amorphous Y0.8Al0.2O1.5 on a 4H-SiC substrate | r2SCAN with hybrid band edges (remark: a learned potential made the glass; this method failed a lab check: barrier for electrons) | conduction band discontinuity ΔE_c (positive if higher in the insulator) 0.211 eV
crystalline Ta3Re gate electrode on amorphous Al2O3 | r²SCAN (remark: a learned potential made the glass; this method failed its lab check) | effective work function (EWF) 3.810 eV
amorphous Y1O1.09N0.27 on monolayer WSe2 | dielectric-dependent PBE0 (remark: a learned potential made the glass; this method failed its lab check) | theoretical electronic band gap of the insulating layer 3.799 eV
antiperovskite K3AuO(110) on a SiC(110) (F-43m) substrate | r2SCAN+rVV10 with HSE06 band edges | valence band discontinuity ΔE_v (positive if higher in the film) -0.65 eV | conduction band discontinuity ΔE_c (positive if higher in the film) -1.47 eV
CsCl-type TbZn(110) on top of cubic La2Hf2O7(110) | r2SCAN+rVV10 | closest atomic contact across the interface 2.13 Å | interface dipole Δ 1.30 eV
CdSe(000-1)–TaB2 interface | r²SCAN | interfacial energy σ 1.03 J/m^2
ZrVSi on ZnSe(001) | r²SCAN | interfacial energy σ -0.39 J/m^2
largely disordered Al3Pt gate electrode on amorphous HfO2, with 4.5 interfacial O atoms per nm² | r²SCAN (remark: a learned potential made the glass; this method failed its lab check) | effective work function (EWF) 3.374 eV
Fm-3m PbS(100) on Fd-3m ZnFe2O4(100) | r2SCAN+rVV10 with HSE06 band edges | valence band discontinuity ΔE_v (positive if higher in the film) 2.11 eV
interfacial S occupying the Si site in the C54-TiSi2(311)/Si(111) contact, 1.3·10¹⁴ at./cm² | r²SCAN (remark: the contact is strongly strained; a lone dopant may differ; an idealized interface; this method failed its lab check) | E_bulk − E_interface for a substitutional dopant on the Si site of C54-TiSi2, with E_interface taken at the main interface site 0.68 eV
6H-SiC(000-1)–VIr interface | r²SCAN | interfacial energy σ 1.39 J/m^2
interface between Sn(100) and CoSi2(110) (fluorite type) | r2SCAN+rVV10 | reversible work per unit area to separate the interface into two free surfaces 1.79 J/m^2 | wetting angle 0 ° | interfacial distance 2.22 Å